DFT results

[HISS] Zn2PtAg (Pmmm): mean density of states in a window of roughly ±0.2 eV centred on EF = 0.239 states/eV per atom, average vF = 11.78 10⁵ m/s
[LDA (VWN)] trigonal ordered ZrSSe0.5Te0.5 (P3m1), under biaxial strain of +1% in the (0001) plane: mean density of states in a window of roughly ±0.2 eV centred on EF = 0.260 states/eV per atom
[r2SCAN-L] tetragonal LaAuGa6 (P4/mmm), under biaxial strain of -1% in the (100) plane: mean density of states in a window of roughly ±0.2 eV centred on EF = 0.263 states/eV per atom, strain energy per atom = 2.189 meV per atom, ⟨σ∥⟩ (tension positive) = -1.421 GPa
[r2SCAN+SOC] HfZr2 (I4/mmm): mean density of states in a window of roughly ±0.2 eV centred on EF = 1.412 states/eV per atom, average vF = 3.669 10⁵ m/s